First-principles data

r2SCAN meta-GGA predicts that LiI·H₂O [Cmcm, no. 63] has a r2SCAN-calculated ε_inf of 3.17.
r2SCAN meta-GGA predicts that K2LiCuF4 [P4/mmm] has a r2SCAN-calculated ε_inf of 2.29.
r2SCAN meta-GGA predicts that clinopyroxene CaZnGe2O6 [C2/c] has a r2SCAN-calculated ε_inf of 3.48.
r2SCAN meta-GGA gives LiScO₂ [I4₁/amd, no. 141] a r2SCAN-calculated ε_inf of 3.94.
r2SCAN meta-GGA gives Li2ZnO2 [P-4m2] a r2SCAN-calculated ε_inf of 3.32.
r2SCAN meta-GGA gives Cs₂GeI₄ [I4/mmm, no. 139] a r2SCAN-calculated ε_inf of 6.15.
r2SCAN meta-GGA gives NaSbF₄ [Cmm2, no. 35] a r2SCAN-calculated ε_inf of 2.19.
r2SCAN meta-GGA gives SrB₄O₇ [Pmn2₁, no. 31] a r2SCAN-calculated ε_inf of 3.03.
r2SCAN meta-GGA gives LuOAt [P4/nmm, no. 129] a r2SCAN-calculated ε_inf of 5.49.
r2SCAN meta-GGA predicts that RbGeCl3 [P21/m] has a r2SCAN-calculated ε_inf of 2.98.
r2SCAN meta-GGA gives ordered CsI₀.₂₅Cl₀.₇₅ [Im3̄m, no. 229] a r2SCAN-calculated ε_inf of 2.86.
r2SCAN meta-GGA gives CsBi2F7 [Cmmm] a r2SCAN-calculated ε_inf of 2.72.
r2SCAN meta-GGA predicts that monoclinic ScOF has a r2SCAN-calculated ε_inf of 3.51.
r2SCAN meta-GGA gives cubic RbMgCl₃ a r2SCAN-calculated ε_inf of 2.73.
r2SCAN meta-GGA gives CaPb(BO₃)₂ [R3̄, no. 148] a r2SCAN-calculated ε_inf of 3.56.
r2SCAN meta-GGA predicts that BaBiO2Cl [Cmcm] has a r2SCAN-calculated ε_inf of 3.87.
r2SCAN meta-GGA gives beta-MgSO₄ a r2SCAN-calculated ε_inf of 2.47.
r2SCAN meta-GGA predicts that PbAlF5 [C2/c] has a r2SCAN-calculated ε_inf of 2.58.
r2SCAN meta-GGA predicts that Ba₂LuIn₃O₈ [Pmc2₁, no. 26] has a r2SCAN-calculated ε_inf of 4.35.
r2SCAN meta-GGA gives ZnBeS₂ [Pmc2₁, no. 26] a r2SCAN-calculated ε_inf of 5.20.
r2SCAN meta-GGA gives orthorhombic CaHfO3 [Pnma] a r2SCAN-calculated ε_inf of 4.09.
r2SCAN meta-GGA gives BaP₃ [C2/m, no. 12] a r2SCAN-calculated ε_inf of 8.85.
r2SCAN meta-GGA predicts that Rb₂MgCl₄ [I4/mmm, no. 139] has a r2SCAN-calculated ε_inf of 2.51.
r2SCAN meta-GGA gives Tl₂SiSe₃ [P1̄, no. 2] a r2SCAN-calculated ε_inf of 7.51.